First-principles data

tin silicide (SnSi<sub>4</sub>) (space group C2/c), substitutional phosphorus on the silicon site (site 2 of 4), 1 out of 24 by DFT (r2SCAN) => calculated HOMO-LUMO gap 0.000 eV
Sr2SnO4 (space group P42/ncm), Cr substituting for Sn, 1 in 4 by RS-DDH => calculated HOMO-LUMO gap 3.443 eV, net spin magnetization integrated over the cell 2 Bohr magnetons, maximum site-projected spin moment 2.004 Bohr magnetons
β-digallium triselenide, substitutional titanium on the gallium site (site 2 of 2), 1 out of 12 by CAM-B3LYP => calculated HOMO-LUMO gap 4.763 eV, net spin magnetization integrated over the cell 1 Bohr magnetons, maximum site-projected spin moment 0.863 Bohr magnetons
Bi<sub>3</sub>TeS<sub>2</sub> (space group P-3m1) by HISS => calculated HOMO-LUMO gap 0.024 eV
strontium copper nickel fluoride (SrCuNiF<sub>6</sub>) (space group C2), neutral copper self-interstitial, periodic cell with 27 atoms by LC-ωPBE => calculated HOMO-LUMO gap 5.480 eV, net spin magnetization integrated over the cell 8 Bohr magnetons, maximum site-projected spin moment 1.779 Bohr magnetons
scheelite SrWO4 (space group I41/a), Pt substituting for W, 25% Pt by DFT (LDA) => calculated HOMO-LUMO gap 0.000 eV
C40 chromium disilicide (space group P6<sub>2</sub>22), substitutional sulfur on the silicon site, 1 out of 18 by hybrid DFT (HSE06) (remark: doubtful: a missing or small moment may come from starting with too little spin, or none) => calculated HOMO-LUMO gap 0.000 eV
hafnium platinum silicide (HfPtSi) (space group Pnma), substitutional germanium on the silicon site, 1 out of 8 by DFT-PBEsol => calculated HOMO-LUMO gap 0.000 eV
LiCaUF8 (space group I-4, tetragonal) by hybrid DFT (HSE06) => calculated HOMO-LUMO gap 3.480 eV, maximum site-projected spin moment 0.865 Bohr magnetons
pyrite-type palladium dinitride (space group Pa-3) by hybrid DFT (HSE06) (remark: doubtful: the k-points may have missed a band edge, or a crossing of bands) => calculated HOMO-LUMO gap 0.169 eV
SnPt<sub>2</sub>SSe<sub>5</sub> (space group P3m1), neutral vacant selenium site (site 2 of 5), periodic cell with 36 atoms by SCAN+rVV10 => calculated HOMO-LUMO gap 0.112 eV
SbI<sub>3</sub>Cl<sub>8</sub> (space group P-1), substitutional selenium on the iodine site (next to 2 I), 16.7% Se-doped by HSE06@PBE => calculated HOMO-LUMO gap 0.705 eV, net spin magnetization integrated over the cell 1 Bohr magnetons, maximum site-projected spin moment 0.167 Bohr magnetons
Ga<sub>4</sub>NAs<sub>3</sub> (space group Pm) by hybrid DFT (HSE06) => calculated HOMO-LUMO gap 0.151 eV
Zr<sub>2</sub>I<sub>5</sub>Cl (space group Amm2) by CAM-B3LYP => calculated HOMO-LUMO gap 3.744 eV
InGa7P5As3 (space group Cm), Ge substituting for Ga (site 6 of 7), 7.14% Ge by hybrid DFT (HSE06) => calculated HOMO-LUMO gap 0.000 eV
In<sub>3</sub>AlAs<sub>2</sub>Sb<sub>2</sub> (space group Amm2) by DFT (r2SCAN) => calculated HOMO-LUMO gap 0.191 eV
PbCdSn2Se4 (space group Pmmm) by BEEF-vdW => calculated HOMO-LUMO gap 0.000 eV
Li4Mg2SiGe (space group Cmm2), neutral F interstitial, 32-atom cell by DFT (r2SCAN) => calculated HOMO-LUMO gap 0.000 eV, calculated widest DOS gap near the Fermi level E<sub>F</sub> 0.209 eV
titanium tin sulfide (TiSnS<sub>4</sub>) (space group P222<sub>1</sub>), substitutional aluminum on the tin site, 1 out of 4 by DD-RSH-CAM => calculated HOMO-LUMO gap 1.692 eV, net spin magnetization integrated over the cell 1 Bohr magnetons, maximum site-projected spin moment 0.321 Bohr magnetons
Ga2SeS (space group R-3m), neutral Ga-on-S antisite, 32-atom cell by r2SCAN+D3(BJ) (remark: doubtful: the moment doesn't fit the electron count, so bands are partly filled on this k-mesh) => calculated HOMO-LUMO gap 0.000 eV
cesium potassium antimonide (CsKSb<sub>3</sub>) (space group Fmmm) by DFT (r2SCAN) => calculated HOMO-LUMO gap 0.142 eV
silver orthoarsenate (Ag<sub>3</sub>AsO<sub>4</sub>) (space group R3c) by DFT (LDA) => calculated HOMO-LUMO gap 0.062 eV
yttrium scandium indium nitride (Y<sub>3</sub>Sc<sub>3</sub>In<sub>2</sub>N<sub>8</sub>) (space group R-3m), substitutional carbon on the nitrogen site (site 3 of 4), 1 out of 24 by hybrid DFT (HSE06) => calculated HOMO-LUMO gap 0.706 eV, net spin magnetization integrated over the cell 1 Bohr magnetons, maximum site-projected spin moment 0.508 Bohr magnetons
HfSeTe (space group I-4m2), substitutional arsenic on the selenium site, 1 out of 8 by SOGGA => calculated HOMO-LUMO gap 0.000 eV